Computed values

Formula  System  Method  Remark  Result
low-density non-crystalline InGaZnO4 (mass density 4.75 g/cm³)  O atom (bonded to 2 Ga and 1 Zn; 3.45 Å from the defect) at an O vacancy holding two H (charge +2; as one H on metal and a hydroxyl; the missing O was bonded to 1 Ga and 2 Zn; nearest metals Ga at 1.8 Å, Zn at 2.5 Å, Zn at 2.8 Å, In at 3.1 Å and Ga at 3.7 Å)  LAK on r2SCAN geometries  such values missed their lab check; a learned potential made the glass  ¹⁷O QCC (C_Q) 4.94 MHz
amorphous In-Ga-Zn oxide (In:Ga:Zn = 3:1:1)  O atom (bonded to 3 In and 1 Ga; 2.99 Å from the defect) at interstitial H (charge -1; as a hydroxyl; nearest metals In at 2.5 Å, In at 2.6 Å, In at 2.7 Å, Zn at 2.8 Å and In at 2.8 Å)  LAK on r2SCAN geometries  such values missed their lab check; a learned potential made the glass; metals trap two of the electrons, and in HSE06 such forms are almost never as stable as charge +1; includes a lasting rearrangement of the glass  ¹⁷O QCC (C_Q) -2.06 MHz
amorphous In-Ga-Zn oxide (In:Ga:Zn = 4:2:3)  O atom (bonded to 3 In and 1 Ga at 1.92 to 2.27 Å), defect-free, quenched sample 3  r2SCAN with semicore states  such values missed their lab check; a learned potential made the glass  ¹⁷O QCC (C_Q) -1.99 MHz
amorphous InGaZnO_x (In/Ga/Zn molar ratio 3/1/2)  O atom (bonded to 2 Ga and 1 Zn; 2.79 Å from the defect) at interstitial H (charge +1; as a hydroxyl; nearest metals Zn at 2.2 Å, Ga at 2.5 Å, Ga at 2.8 Å, Zn at 2.8 Å and In at 3.0 Å)  r2SCAN  such values missed their lab check; a learned potential made the glass  ¹⁷O QCC (C_Q) 4.07 MHz; electric field gradient asymmetry parameter 0.70
amorphous InGaZnO_x (In/Ga/Zn molar ratio 1/1/4)  O atom (bonded to 4 Zn; 3.27 Å from the defect) at interstitial H (charge -1; as a hydroxyl; nearest metals Zn at 2.2 Å, Zn at 2.3 Å, In at 2.5 Å, Zn at 2.7 Å and Zn at 2.9 Å)  LAK on r2SCAN geometries  such values missed their lab check; a learned potential made the glass; metals trap two of the electrons, and in HSE06 such forms are almost never as stable as charge +1; includes a lasting rearrangement of the glass  ¹⁷O QCC (C_Q) -1.27 MHz
In-Ga-O in the amorphous phase (In:Ga at. ratio 1:1)  O atom (bonded to 3 In; 2.71 Å from the defect) at an O vacancy holding two H (charge 0; as two H on metals; the missing O was bonded to 2 In and 1 Ga; nearest metals Ga at 1.9 Å, In at 2.1 Å, In at 2.2 Å, Ga at 3.6 Å and In at 3.7 Å)  r2SCAN  such values missed their lab check; a learned potential made the glass  ¹⁷O QCC (C_Q) 4.50 MHz; electric field gradient asymmetry parameter 0.41
In-Zn-O in the amorphous phase (In:Zn at. ratio 1:1)  O atom (bonded to 3 In and 1 Zn; 2.76 Å from the defect) at an O vacancy holding two H (charge +2; as one H on metal and a hydroxyl; the missing O was bonded to 4 In; nearest metals In at 2.0 Å, In at 2.1 Å, In at 2.4 Å, In at 2.6 Å and In at 3.5 Å)  LAK on r2SCAN geometries  such values missed their lab check; a learned potential made the glass  ¹⁷O QCC (C_Q) 1.51 MHz
Ga-Zn-O in the amorphous phase (Ga:Zn at. ratio 5:1)  O atom (bonded to 3 Ga; to 4 Ga without the defect; 2.26 Å from the defect) at an O vacancy holding two H (charge 0; as two H on metals; the missing O was bonded to 2 Ga and 2 Zn; nearest metals Zn at 1.8 Å, Ga at 2.0 Å, Ga at 2.1 Å, Zn at 2.3 Å and Ga at 3.3 Å)  HSE06 on r2SCAN geometries  such values missed their lab check; a learned potential made the glass  ¹⁷O QCC (C_Q) 5.46 MHz
amorphous InGaZnO_x (In/Ga/Zn molar ratio 5/1/6)  O atom (bonded to 2 In and 2 Zn; to 1 In and 2 Zn without the defect; 2.97 Å from the defect) at an O vacancy holding two H (charge +2; as one H on metal and a hydroxyl; the missing O was bonded to 2 In and 1 Ga; nearest metals Ga at 1.7 Å, In at 2.1 Å, Zn at 3.2 Å, In at 3.3 Å and Zn at 3.4 Å)  LAK on r2SCAN geometries  such values missed their lab check; a learned potential made the glass  ¹⁷O QCC (C_Q) -3.43 MHz
amorphous InGaZnO_x (In/Ga/Zn molar ratio 1/3/6)  O atom (bonded to 2 Ga and 1 Zn; to 3 Ga and 1 Zn without the defect; 2.16 Å from the defect) at an O vacancy (charge +2; the missing O was bonded to 1 Ga and 2 Zn; nearest metals Ga at 1.8 Å, Zn at 2.6 Å, Zn at 3.0 Å, Zn at 3.3 Å and Zn at 3.5 Å)  LAK on r2SCAN geometries  such values missed their lab check; a learned potential made the glass; includes a lasting rearrangement of the glass  ¹⁷O QCC (C_Q) 3.80 MHz
amorphous InGaZnO_x (In/Ga/Zn molar ratio 1/3/2)  O atom (bonded to 2 In and 1 Ga at 1.80 to 2.09 Å), defect-free, quenched sample 4  HSE06 on r2SCAN geometries  such values missed their lab check; a learned potential made the glass  ¹⁷O QCC (C_Q) 4.61 MHz
amorphous In-Ga-Zn oxide (In:Ga:Zn = 10:1:1)  O atom (bonded to 2 In and 1 Ga; 2.94 Å from the defect) at interstitial H (charge +1; as a hydroxyl; nearest metals Ga at 2.4 Å, In at 2.6 Å, In at 2.9 Å, In at 3.1 Å and In at 3.3 Å)  HSE06 on r2SCAN geometries  such values missed their lab check; a learned potential made the glass; includes a lasting rearrangement of the glass  ¹⁷O QCC (C_Q) 5.04 MHz
In-Ga-O in the amorphous phase (In:Ga at. ratio 1:5)  O atom (bonded to 3 Ga; 3.54 Å from the defect) at interstitial H (charge +1; as a hydroxyl; nearest metals Ga at 2.3 Å, Ga at 2.6 Å, Ga at 2.6 Å, Ga at 2.7 Å and Ga at 2.9 Å)  r2SCAN  such values missed their lab check; a learned potential made the glass  ¹⁷O QCC (C_Q) 5.44 MHz; electric field gradient asymmetry parameter 0.30
amorphous In-Ga oxide (In:Ga = 3:1)  O atom (bonded to 2 In and 1 Ga; 2.35 Å from the defect) at an O vacancy holding one H (charge +1; as H on metal; the missing O was bonded to 3 In and 1 Ga; nearest metals Ga at 1.7 Å, In at 2.2 Å, In at 2.5 Å, Ga at 3.3 Å and In at 3.4 Å)  LAK on r2SCAN geometries  such values missed their lab check; a learned potential made the glass  ¹⁷O QCC (C_Q) 5.32 MHz
In-Zn-O in the amorphous phase (In:Zn at. ratio 1:3)  O atom (bonded to 2 In and 2 Zn; 3.33 Å from the defect) at interstitial H (charge +1; as a hydroxyl; nearest metals Zn at 2.5 Å, Zn at 2.5 Å, Zn at 2.5 Å, Zn at 2.6 Å and Zn at 2.7 Å)  HSE06 on r2SCAN geometries  such values missed their lab check; a learned potential made the glass  ¹⁷O QCC (C_Q) 0.85 MHz
amorphous InGaZnO_x (In/Ga/Zn molar ratio 2/1/2)  O atom (bonded to 2 In, 1 Ga and 1 Zn at 1.88 to 2.23 Å), defect-free, quenched sample 3  r2SCAN with semicore states  such values missed their lab check; a learned potential made the glass  ¹⁷O QCC (C_Q) 4.44 MHz
In-Zn-O in the amorphous phase (In:Zn at. ratio 1:5)  O atom (bonded to 1 In and 3 Zn; 3.26 Å from the defect) at interstitial H (charge +1; as a hydroxyl; nearest metals Zn at 2.4 Å, Zn at 2.5 Å, Zn at 2.5 Å, Zn at 2.6 Å and Zn at 2.7 Å)  LAK on r2SCAN geometries  such values missed their lab check; a learned potential made the glass; includes a lasting rearrangement of the glass; the sign means little, as η is near 1  ¹⁷O QCC (C_Q) 2.33 MHz
In-Ga-O in the amorphous phase (In:Ga at. ratio 2:1)  O atom (bonded to 2 In and 2 Ga at 2.03 to 2.21 Å), defect-free, quenched sample 2  LAK on r2SCAN geometries  such values missed their lab check; a learned potential made the glass; the sign means little, as η is near 1  ¹⁷O QCC (C_Q) -2.80 MHz
amorphous InGaZnO_x (In/Ga/Zn molar ratio 2/1/1)  O atom (bonded to 2 In, 1 Ga and 1 Zn; 2.68 Å from the defect) at an O vacancy (charge +2; the missing O was bonded to 1 In and 2 Ga; nearest metals In at 2.1 Å, Ga at 2.6 Å, Ga at 2.7 Å, Zn at 3.2 Å and In at 3.3 Å)  LAK on r2SCAN geometries  such values missed their lab check; a learned potential made the glass  ¹⁷O QCC (C_Q) -2.59 MHz
amorphous InGaZnO_x (In/Ga/Zn molar ratio 1/1/2)  O atom (of a hydroxyl; neighbours Ga at 1.88 Å (which has 4 O), Zn at 2.03 Å (3 O), In at 2.30 Å (6 O); H at 1.033 Å; 1.03 Å from the defect) at interstitial H (charge -1; as a hydroxyl; nearest metals Ga at 2.3 Å, Zn at 2.4 Å, Zn at 2.5 Å, Ga at 2.6 Å and In at 2.8 Å)  r2SCAN  such values missed their lab check; a learned potential made the glass; metals trap two of the electrons, and in HSE06 such forms are almost never as stable as charge +1; includes a lasting rearrangement of the glass  ¹⁷O QCC (C_Q) -2.83 MHz; electric field gradient asymmetry parameter 0.25
amorphous InGaZnO_x (In/Ga/Zn molar ratio 5/1/3)  O atom (bonded to 3 In and 1 Zn at 2.08 to 2.35 Å), defect-free, quenched sample 2  r2SCAN with semicore states  such values missed their lab check; a learned potential made the glass; the sign means little, as η is near 1  ¹⁷O QCC (C_Q) -2.67 MHz
amorphous Ga-Zn oxide (Ga:Zn = 2:1)  O atom (bonded to 3 Ga at 1.84 to 1.88 Å), defect-free, quenched sample 2  HSE06 on r2SCAN geometries  such values missed their lab check; a learned potential made the glass  ¹⁷O QCC (C_Q) 5.93 MHz
amorphous InGaZnO_x (In/Ga/Zn molar ratio 4/1/1)  O atom (neighbours Ga at 1.82 Å (which has 4 O), Zn at 1.85 Å (4 O), In at 2.22 Å (4 O); 3.37 Å from the defect) at an O vacancy (charge 0; the missing O was bonded to 3 In and 1 Ga; nearest metals Ga at 1.5 Å, In at 1.8 Å, In at 2.3 Å, In at 2.8 Å and In at 3.8 Å)  HSE06 on r2SCAN geometries  such values missed their lab check; a learned potential made the glass  ¹⁷O QCC (C_Q) 5.94 MHz; electric field gradient asymmetry parameter 0.30
amorphous InGaZnO_x (In/Ga/Zn molar ratio 2/2/1)  O atom (neighbours Ga at 1.81 Å (which has 4 O), Zn at 2.00 Å (5 O), In at 2.16 Å (5 O); 2.41 Å from the defect) at interstitial H (charge -1; as H on metal; nearest metals Zn at 1.6 Å, In at 2.1 Å, Ga at 2.7 Å, In at 2.8 Å and In at 3.3 Å)  LAK on r2SCAN geometries  such values missed their lab check; a learned potential made the glass; usually not the lowest form at this charge; includes a lasting rearrangement of the glass  ¹⁷O QCC (C_Q) -4.30 MHz; electric field gradient asymmetry parameter 0.24